With DFT (r2SCAN), we obtain for Ca6PbSBr6Cl6 [R-3] an E_f of -2.31 eV atom⁻¹.